Computed values

alpha-HAlO2(110), 4.1 Å thin film by HSE06 -> conduction band minimum below the vacuum level 2.21 eV
Sc2In2GaN5 (space group R3m) by PBEsol -> unit-cell parameter a 3.187 angstrom, c-axis lattice parameter 38.71 angstrom
C, point defect As_C in a sheet, site fraction 1/32 by HSE06 (remark: doubtful) -> computed largest gap near EF 0.940 eV
monoclinic Ge6Si(001) (space group No. 12), d_slab = 9.2 Å, hydrogen termination by PBEsol -> ionization potential (IP) 4.36 eV